Calculated properties

- SrLuCuCoO5 (space group P4mm, No. 99): r2SCAN volume 12.0 Å³/atom
- FeCoNi2Be6 (space group P4/mmm): r2SCAN volume 8.6 Å³/atom
- Mg2CdSb2 (space group P-3m1, No. 164): r2SCAN+rVV10 volume 26.6 Å³/atom
- ZrTaOs2Si2 (space group Pmn21): PBE volume 15.6 Å³/atom
- NiSiP (space group P2_13, No. 198): PBE volume 14.2 Å³/atom
- Na2Ge3O6 (space group R-3, No. 148): r2SCAN volume 11.8 Å³/atom
- Fr2CsBr5 (space group C2/m, No. 12): r2SCAN+rVV10 volume 39.1 Å³/atom
- LiCrVO6 (space group P1): r2SCAN+U volume 15.8 Å³/atom
- Ra3TeF4 (space group P4/mmm, No. 123): r2SCANh volume 26.4 Å³/atom
- ordered Cs0.5Rb0.5SrF3 (space group R32, No. 155): r2SCAN volume 20.9 Å³/atom
- ThFeP2 (space group Cccm, No. 66): r2SCAN volume 18.5 Å³/atom
- KTaF6 (space group Cmcm, No. 63): PBE volume 27.6 Å³/atom